Calculated properties

the gas-phase protolysis YCl3 + H2O2 → Y(OOH)Cl2 + HCl by ωB97X-D3(BJ) → Y-O distance (new bond in the first product) 2.11 Å, Y-O Mayer bond order (new bond in the first product) 1.11, Hirshfeld charge on the Y in the first product 0.85 e, H-Cl distance (new bond in the second product) 1.28 Å, H-Cl Mayer bond order (new bond in the second product) 0.99